Simulation summary

When N$_2$Sr$_2$Zn [I4/mmm] (pressurized to 20 GPa) is calculated with WC, the computed direct band gap is 0.635 eV.
We ran PBEsol on Cd3STe2 [I-4m2] and found that its computed direct band gap is 0.502 eV.